Calculated properties

| formula | space group | method | remark | result |
|---|---|---|---|---|
| WFeIrRh | I-4m2 | DFT-HSE06 | - | calculated band gap 0.00 eV |
| Sc3RuGa2Al3 | P-62m | DFT-HSE06 | doubtful: it includes the strain energy of another functional's geometry | formation energy -0.76 eV/atom |